Relaxed structures from a DFT study of MgCp2 adsorbed on bare Pt(111)

They can include metastable forms and reference structures, such as a clean host or a free molecule. Learned potentials proposed many of the starting structures, and made any amorphous part.

A slab (C10H10MgPt64), relaxed in r2SCAN+rVV10 with the first 32 atoms held:
85
Lattice="11.1024 0 0 -5.5512 9.615 0 0 0 28" pbc="T T F"
Pt 0 1.603 5
Pt 2.776 1.603 5
Pt 5.551 1.603 5
Pt 8.327 1.603 5
Pt -1.388 4.006 5
Pt 1.388 4.006 5
Pt 4.163 4.006 5
Pt 6.939 4.006 5
Pt -2.776 6.41 5
Pt 0 6.41 5
Pt 2.776 6.41 5
Pt 5.551 6.41 5
Pt -4.163 8.814 5
Pt -1.388 8.814 5
Pt 1.388 8.814 5
Pt 4.163 8.814 5
Pt 1.388 0.801 7.266
Pt 4.163 0.801 7.266
Pt 6.939 0.801 7.266
Pt 9.715 0.801 7.266
Pt 0 3.205 7.266
Pt 2.776 3.205 7.266
Pt 5.551 3.205 7.266
Pt 8.327 3.205 7.266
Pt -1.388 5.609 7.266
Pt 1.388 5.609 7.266
Pt 4.163 5.609 7.266
Pt 6.939 5.609 7.266
Pt -2.776 8.012 7.266
Pt 0 8.012 7.266
Pt 2.776 8.012 7.266
Pt 5.551 8.012 7.266
Pt 2.773 0.003 9.495
Pt 5.55 0.006 9.493
Pt -1.392 2.444 9.54
Pt 1.385 2.403 9.493
Pt 4.174 2.435 9.538
Pt 6.95 2.402 9.486
Pt -0.008 4.815 9.526
Pt 2.8 4.808 9.526
Pt -4.128 7.191 9.548
Pt -1.395 7.213 9.548
Pt 1.347 7.191 9.539
Pt 4.166 7.217 9.497
Pt 2.776 9.612 9.497
Pt 5.551 9.612 9.496
Pt -2.749 4.838 9.572
Pt 5.539 4.81 9.565
Pt 1.404 4.005 11.735
Pt 6.994 3.972 11.732
Pt 0.006 1.586 11.789
Pt 2.774 1.603 11.768
Pt 5.577 1.598 11.779
Pt 8.336 1.588 11.798
Pt 2.769 6.448 11.768
Pt 5.543 6.494 11.807
Pt 1.386 8.822 11.788
Pt 4.149 8.834 11.797
Pt -4.181 8.865 11.803
Pt -1.377 8.873 11.773
Pt -1.349 3.952 11.947
Pt -0.029 6.4 11.909
Pt 4.165 4.018 12.003
Pt -2.81 6.533 12.018
C -0.716 5.973 13.822
Mg 6.054 4.999 13.86
H 2.81 3.359 13.966
C -1.005 4.5 13.977
C -2.055 6.62 14.027
C 3.764 3.843 14.198
H -0.192 3.849 14.293
H -2.08 7.665 14.323
H 0.101 6.37 14.436
H 5.031 2.036 14.642
H 3.076 5.947 14.612
C -2.254 4.415 14.734
C -2.836 5.65 14.803
C 4.797 3.066 14.876
C 3.753 5.141 14.862
H 8.469 3.491 15.155
H 7.41 5.936 15.416
C 5.394 3.86 15.837
C 4.743 5.158 15.827
H 6.189 3.565 16.507
H 4.973 5.983 16.489

A slab (C10H10MgPt64), relaxed in rev-vdW-DF2 with the first 32 atoms held:
85
Lattice="11.1835 0 0 -5.5917 9.6852 0 0 0 28.2044" pbc="T T F"
Pt 0 1.615 5.037
Pt 2.796 1.615 5.037
Pt 5.591 1.615 5.037
Pt 8.388 1.615 5.037
Pt -1.398 4.035 5.037
Pt 1.398 4.035 5.037
Pt 4.193 4.035 5.037
Pt 6.99 4.035 5.037
Pt -2.796 6.457 5.037
Pt 0 6.457 5.037
Pt 2.796 6.457 5.037
Pt 5.592 6.457 5.037
Pt -4.193 8.878 5.037
Pt -1.398 8.878 5.037
Pt 1.398 8.878 5.037
Pt 4.193 8.878 5.037
Pt 1.398 0.807 7.319
Pt 4.193 0.807 7.319
Pt 6.99 0.807 7.319
Pt 9.786 0.807 7.319
Pt 0 3.228 7.319
Pt 2.796 3.228 7.319
Pt 5.592 3.228 7.319
Pt 8.388 3.228 7.319
Pt -1.398 5.65 7.319
Pt 1.398 5.65 7.319
Pt 4.193 5.65 7.319
Pt 6.99 5.65 7.319
Pt -2.796 8.07 7.319
Pt 0 8.07 7.319
Pt 2.796 8.07 7.319
Pt 5.592 8.07 7.319
Pt 2.793 0.001 9.564
Pt 5.591 0.004 9.563
Pt 1.394 2.419 9.562
Pt 7 2.417 9.555
Pt -1.402 2.457 9.608
Pt 4.203 2.45 9.607
Pt -0.008 4.847 9.592
Pt 2.82 4.842 9.594
Pt 5.58 4.843 9.632
Pt -2.77 4.871 9.638
Pt -4.161 7.243 9.615
Pt 1.36 7.243 9.606
Pt -1.406 7.263 9.613
Pt 4.195 7.268 9.565
Pt 2.796 9.681 9.567
Pt 5.591 9.68 9.566
Pt 1.416 4.028 11.817
Pt 7.044 3.995 11.814
Pt 0.005 1.594 11.873
Pt 2.792 1.611 11.85
Pt 5.616 1.607 11.861
Pt 8.396 1.596 11.882
Pt 2.789 6.489 11.851
Pt 5.582 6.535 11.885
Pt -4.211 8.924 11.886
Pt -1.389 8.935 11.854
Pt 1.395 8.882 11.871
Pt 4.178 8.894 11.88
Pt -1.358 3.979 12.025
Pt -0.031 6.443 11.979
Pt 4.193 4.042 12.089
Pt -2.829 6.571 12.096
C -0.716 6.013 13.908
Mg 6.098 5.035 13.952
H 2.818 3.392 14.076
C -0.994 4.538 14.071
C -2.058 6.657 14.122
C 3.785 3.866 14.309
H -0.171 3.884 14.38
H -2.088 7.71 14.418
H 0.112 6.421 14.517
H 5.045 2.037 14.733
H 3.116 5.986 14.738
C -2.245 4.442 14.827
C -2.84 5.682 14.894
C 4.822 3.076 14.972
C 3.794 5.167 14.976
H 8.564 3.511 15.254
H 7.489 5.967 15.52
C 5.442 3.865 15.932
C 4.801 5.172 15.935
H 6.246 3.555 16.598
H 5.044 5.996 16.605

A slab (C10H10MgPt64), relaxed in vdW-DF2 with the first 32 atoms held:
85
Lattice="11.6431 0 0 -5.8215 10.0832 0 0 0 29.3636" pbc="T T F"
Pt 0 1.681 5.243
Pt 2.911 1.681 5.243
Pt 5.821 1.681 5.243
Pt 8.732 1.681 5.243
Pt -1.456 4.201 5.243
Pt 1.456 4.201 5.243
Pt 4.366 4.201 5.243
Pt 7.277 4.201 5.243
Pt -2.911 6.722 5.243
Pt 0 6.722 5.243
Pt 2.911 6.722 5.243
Pt 5.821 6.722 5.243
Pt -4.366 9.243 5.243
Pt -1.456 9.243 5.243
Pt 1.456 9.243 5.243
Pt 4.366 9.243 5.243
Pt 1.456 0.84 7.62
Pt 4.366 0.84 7.62
Pt 7.277 0.84 7.62
Pt 10.188 0.84 7.62
Pt 0 3.361 7.62
Pt 2.911 3.361 7.62
Pt 5.821 3.361 7.62
Pt 8.732 3.361 7.62
Pt -1.456 5.882 7.62
Pt 1.456 5.882 7.62
Pt 4.366 5.882 7.62
Pt 7.277 5.882 7.62
Pt -2.911 8.402 7.62
Pt 0 8.402 7.62
Pt 2.911 8.402 7.62
Pt 5.821 8.402 7.62
Pt 5.836 0.005 9.951
Pt 1.459 2.517 9.959
Pt 4.383 2.534 9.961
Pt 7.3 2.536 9.965
Pt -1.45 2.561 10.009
Pt 0.001 5.041 10.007
Pt 2.931 5.054 9.967
Pt 5.842 5.062 9.985
Pt -4.336 7.536 10.018
Pt 1.396 7.527 10.025
Pt -1.46 7.554 10.006
Pt 4.367 7.559 9.974
Pt -2.917 10.081 9.96
Pt 2.915 10.069 9.956
Pt 5.814 10.074 9.954
Pt -2.873 5.061 10.05
Pt 1.55 4.178 12.335
Pt -1.423 9.322 12.331
Pt 0.041 1.626 12.375
Pt 2.948 1.691 12.369
Pt 5.853 1.689 12.369
Pt 8.749 1.661 12.366
Pt 4.406 4.177 12.415
Pt 7.295 4.203 12.351
Pt 2.898 6.752 12.396
Pt 1.47 9.245 12.367
Pt 4.362 9.241 12.388
Pt -4.392 9.283 12.38
Pt -1.339 4.09 12.52
Pt -0.028 6.703 12.538
Pt 5.821 6.742 12.454
Pt -2.948 6.867 12.531
C -0.824 6.231 14.502
Mg 4.228 5.83 14.577
C -1.023 4.745 14.655
C -2.206 6.805 14.666
H -0.198 4.117 14.975
H -2.332 7.831 14.989
H -0.035 6.684 15.106
C -2.364 4.541 15.169
C -3.053 5.745 15.176
H 8.883 3.583 15.476
H 7.568 5.886 15.493
H 1.746 5.529 16.406
H 3.518 3.501 16.487
C 3.753 4.553 16.541
C 2.817 5.628 16.494
C 3.541 6.853 16.607
H 3.116 7.845 16.616
C 5.059 5.112 16.685
C 4.929 6.535 16.724
H 5.976 4.55 16.781
H 5.73 7.247 16.856
